Simulation summary

indium monoantimonide (InSb), (100) slab, about 12 Å thick by rev-vdW-DF2 => density of states within about 0.2 eV of the Fermi energy 0.353 states/eV per atom
LaRhSi3 [I4mm, No. 107], (100) surface plane, 4.2 Å film by r²SCAN => density of states within about 0.2 eV of the Fermi energy 0.587 states/eV per atom
cobalt metal (Co), (111) slab, about 14 Å thick, with Pt for the outermost Co by PBE => density of states within about 0.2 eV of the Fermi energy 1.059 states/eV per atom, spin polarisation of the electronic states near the Fermi level -69.51 %, highest spin magnetic moment among all atomic sites 1.804 μ_B
MnFe2Co [Imm2], (010) surface, 8.1 Å film by r²SCAN => density of states within about 0.2 eV of the Fermi energy 0.802 states/eV per atom, spin polarisation of the electronic states near the Fermi level -56.26 %, highest spin magnetic moment among all atomic sites 3.633 μ_B
MnPdTe2 [P-3m1], (10-10) surface, 3.6 Å film by LDA => density of states within about 0.2 eV of the Fermi energy 0.656 states/eV per atom, spin polarisation of the electronic states near the Fermi level -22.76 %, highest spin magnetic moment among all atomic sites 3.943 μ_B
ZrTa2C3 [Immm, No. 71], (001) surface plane, 9.6 Å film by AM05 => density of states within about 0.2 eV of the Fermi energy 0.338 states/eV per atom
Fe2CoNi [Pmmm, No. 47], (110) surface plane, 4.1 Å film by PBE => density of states within about 0.2 eV of the Fermi energy 1.057 states/eV per atom, spin polarisation of the electronic states near the Fermi level -63.14 %, highest spin magnetic moment among all atomic sites 2.880 μ_B
CrMo3C2N2 [P-6m2, No. 187], (11-20) surface plane, 5.6 Å film by r²SCAN (remark: doubtful) => density of states within about 0.2 eV of the Fermi energy 0.735 states/eV per atom
AgCuIn6 [C2/m, No. 12], (110) surface plane, 7.8 Å film by PBEsol => density of states within about 0.2 eV of the Fermi energy 0.415 states/eV per atom
α-Ti [P63/mmc], (0001) surface, 9.3 Å film by RPBE => density of states within about 0.2 eV of the Fermi energy 1.743 states/eV per atom
Mn2AlSb [P21, No. 4] by r²SCAN => density of states within about 0.2 eV of the Fermi energy 0.569 states/eV per atom, spin polarisation of the electronic states near the Fermi level -24.00 %, highest spin magnetic moment among all atomic sites 2.963 μ_B
PtPdSi2 [P21/m, No. 11], (010) surface plane, 3.6 Å film by PBEsol => density of states within about 0.2 eV of the Fermi energy 0.608 states/eV per atom
ordered RuP0.5Sb0.5 [Pmn21, No. 31], (010) surface plane, 19.4 Å film by PW91 => density of states within about 0.2 eV of the Fermi energy 0.705 states/eV per atom
AlB2-type molybdenum diboride, (11-20) surface plane, 10.6 Å film by r2SCAN+SOC => density of states within about 0.2 eV of the Fermi energy 0.477 states/eV per atom
Mn3Ir [P63/mmc, No. 194], (0001) surface plane, 4.0 Å film by LDA (remark: doubtful) => density of states within about 0.2 eV of the Fermi energy 1.132 states/eV per atom
InPb4Te5 [I4/mmm, No. 139], (110) surface plane, 9.6 Å film by r²SCAN => density of states within about 0.2 eV of the Fermi energy 0.200 states/eV per atom
NbMo2 [Fmmm, No. 69] by RPBE => density of states within about 0.2 eV of the Fermi energy 0.524 states/eV per atom, Fermi-surface average of v_F 8.081 10⁵ m/s
B2 TiFe, (110) surface plane, 12.4 Å film by PBEsol (remark: doubtful) => density of states within about 0.2 eV of the Fermi energy 0.709 states/eV per atom
FeB-type hafnium monosilicide by PBEsol => density of states within about 0.2 eV of the Fermi energy 0.225 states/eV per atom
SmCd [Pm-3m, No. 221] by PBE => density of states within about 0.2 eV of the Fermi energy 3.856 states/eV per atom, Fermi-surface average of v_F 0.935 10⁵ m/s, spin polarisation of the electronic states near the Fermi level 84.27 %, highest spin magnetic moment among all atomic sites 5.519 μ_B
MoReS4 [C2/m, No. 12], freestanding sheet, 1 layer by LDA => density of states within about 0.2 eV of the Fermi energy 0.507 states/eV per atom
AgAl [R-3m, No. 166], (10-11) surface plane, 10.2 Å film by PBE+D3 (remark: doubtful) => density of states within about 0.2 eV of the Fermi energy 0.287 states/eV per atom
Ta3Ge4Si2 [C222, No. 21], (001) surface plane, 6.7 Å film by PBE => density of states within about 0.2 eV of the Fermi energy 0.979 states/eV per atom
orthorhombic nickel monosilicide [Pnma, No. 62], (100) surface plane, 10.3 Å film by PBEsol => density of states within about 0.2 eV of the Fermi energy 0.411 states/eV per atom